A neutral B vacancy (site 2 of 2) in VCrB₂ in #38 (28-atom cell, from the pure elements) was studied in PET-OMAD-S (machine-learned potential), where its defect formation energy equals 2.3 eV.
The neutral Pt self-interstitial in Ag₃PtF₇ in #8 (33-atom cell, from the pure elements) was studied in DFT-PBEsol, where its defect formation energy equals 1.8 eV.
A neutral Al-on-Cu antisite in YCu3Al2 in P6/mmm (54-atom cell, from the pure elements) was studied in DFT-PBEsol, where its defect formation energy equals -0.2 eV.
Neutral antisite Hf on the Sc sublattice in ScHfN in #156 (27-atom cell, from the pure elements) was studied in DFT-PBEsol, where its defect formation energy equals 0.1 eV.
Within DFT (r2SCAN), the neutral Si self-interstitial in ZrPt₂Si₂ in #129 (40-atom cell, from the pure elements) is found to have a defect formation energy of 3.5 eV.
Within DFT (r2SCAN), a neutral Ti vacancy in ScTiN in #62 (24-atom cell, from the pure elements) is found to have a defect formation energy of 2.9 eV.
A neutral interstitial O atom in CuZn₁₅ in #187 (48-atom cell, Zn-rich) was studied in SevenNet-l3i5 (machine-learned potential), where its defect formation energy equals -1.0 eV.
A neutral As vacancy (next to 2 Nb, 3 P and 1 Ta) in Ta₂Nb₂As₅P₃ in #8 (36-atom cell, from the pure elements) was studied in DFT-PBEsol (remark: doubtful: it includes the strain energy of another functional's geometry), where its defect formation energy equals 3.1 eV.
Within hybrid DFT (HSE06), a neutral Ge vacancy (site 3 of 5) in ordered Ge₀.₇₅Si₀.₂₅ in #5 (24-atom cell, Ge-rich) (remark: doubtful: it includes the strain energy of another functional's geometry) is found to have a defect formation energy of 2.5 eV.
Neutral antisite Au on the Sn sublattice in Au₃In₄Sn₂ in #164 (36-atom cell, from the pure elements) was studied in DFT (r2SCAN), where its defect formation energy equals -0.1 eV.
Within SevenNet-l3i5 (machine-learned potential), neutral antisite Nb on the Ti sublattice in Ti₄Nb₄Zn in #139 (27-atom cell, from the pure elements) is found to have a defect formation energy of 0.1 eV.
Within PET-OMAD-S (machine-learned potential), a neutral Te vacancy (site 3 of 3) in Ba₂GaTe₄ in #11 (28-atom cell, from the pure elements) is found to have a defect formation energy of 0.8 eV.
A neutral Si vacancy (site 1 of 3) in Zr₂RhPt₃Si₄ in #115 (40-atom cell, from the pure elements) was studied in PET-OMat-S (machine-learned potential), where its defect formation energy equals 1.4 eV.
Neutral antisite Si on the Pt sublattice (next to 4 Si) in Sc₃Pt₇Si₄ in #2 (28-atom cell, from the pure elements) was studied in DFT-PBEsol, where its defect formation energy equals 2.1 eV.
Neutral antisite As on the In sublattice (site 5 of 6) in In₆GaP₄As₃ in #8 (42-atom cell, from the pure elements) was studied in DFT (r2SCAN), where its defect formation energy equals 2.1 eV.
A neutral Hf vacancy in Mg2HfO4 in Fd-3m (28-atom cell, from the pure elements) was studied in hybrid DFT (HSE06) (remark: doubtful: it includes the strain energy of another functional's geometry), where its defect formation energy equals 14.8 eV.
A neutral Ge-on-Si antisite (site 7 of 7) in GeSi13 in P1 (42-atom cell, Ge-rich) was studied in vdW-DF3-opt1 (remark: doubtful: it includes the strain energy of another functional's geometry), where its defect formation energy equals 0.0 eV.
A neutral Rh vacancy in Ti₅Rh₃ in #193 (32-atom cell, Ti-rich) was studied in DFT (LDA) (remark: doubtful: it includes the strain energy of another functional's geometry), where its defect formation energy equals 1.9 eV.
A neutral Hf vacancy (site 2 of 4) in Hf₄ZrSe₅Te₅ in #156 (45-atom cell, from the pure elements) was studied in PET-OMAD-S (machine-learned potential) (remark: doubtful: it includes the strain energy of another functional's geometry), where its defect formation energy equals 4.6 eV.
A neutral C interstitial in Ir7Ga in Fm-3m (32-atom cell, Ga-rich) was studied in r²SCAN+rVV10 (remark: doubtful: it includes the strain energy of another functional's geometry), where its defect formation energy equals 2.7 eV.
Within DFT (LDA), a neutral N vacancy (next to 2 In, 2 Sc and 2 Y) in Y₂Sc₅InN₈ in #123 (32-atom cell, from the pure elements) (remark: doubtful: it includes the strain energy of another functional's geometry) is found to have a defect formation energy of 2.3 eV.
The neutral Ga self-interstitial in chalcopyrite copper gallium diselenide (32-atom cell, from the pure elements) was studied in PET-OMAD-S (machine-learned potential), where its defect formation energy equals 2.2 eV.
Within DFT (r2SCAN), a neutral Cu vacancy in K₃CuC₄N₄ in #161 (48-atom cell, from the pure elements) is found to have a defect formation energy of 4.2 eV.
A neutral La vacancy (site 4 of 5) in MgLa₁₂Al₃ in #123 (32-atom cell, from the pure elements) was studied in r²SCAN-L (remark: doubtful: it includes the strain energy of another functional's geometry), where its defect formation energy equals 1.2 eV.
Within DFT (LDA), the neutral Zn self-interstitial in Mg₃Y₃Ir₂Zn in #157 (27-atom cell, from the pure elements) (remark: doubtful: it includes the strain energy of another functional's geometry) is found to have a defect formation energy of 1.0 eV.
Within DFT (r2SCAN), a neutral N vacancy (next to 1 Ga, 4 In and 1 Sc) in Sc₂In₃GaN₆ in #12 (36-atom cell, from the pure elements) is found to have a defect formation energy of 2.2 eV.
A neutral Ti vacancy in Ba₃Ti₂S₇ in #139 (24-atom cell, from the pure elements) was studied in WC (remark: doubtful: it includes the strain energy of another functional's geometry), where its defect formation energy equals 7.3 eV.
Within optPBE-vdW, a neutral Zr-on-Hf antisite (site 2 of 3) in Hf3ZrC2Sn2 in P3m1 (32-atom cell, from the pure elements) (remark: doubtful: it includes the strain energy of another functional's geometry) is found to have a defect formation energy of -0.1 eV.
A neutral Ni vacancy in ZrPtNi₄ in #216 (24-atom cell, from the pure elements) was studied in DFT-PBEsol, where its defect formation energy equals 1.6 eV.
A neutral Se vacancy (site 2 of 7) in W₃MoSSe₇ in #6 (24-atom cell, from the pure elements) was studied in PET-OMat-S (machine-learned potential) (remark: doubtful: it includes the strain energy of another functional's geometry), where its defect formation energy equals 2.9 eV.
A neutral Ga vacancy (4-fold site) in Sr₂Cu₄Ga₃Sn in #115 (30-atom cell, from the pure elements) was studied in PET-OMAD-S (machine-learned potential), where its defect formation energy equals 1.2 eV.
A neutral interstitial O atom in SrNi₄SbAs₂ in #123 (32-atom cell, from the pure elements) was studied in DFT (r2SCAN), where its defect formation energy equals -1.5 eV.